WC run on NaCuSe (space group P4/nmm), -2.4% uniaxial strain along [110] (remark: doubtful: so small a gap may close between the k-points) finished: calculated band gap = 0.02 eV
PBEsol run on copper aluminum molybdenum sulfide CuAlMo2S8 (space group No. 3) finished: calculated band gap = 0.00 eV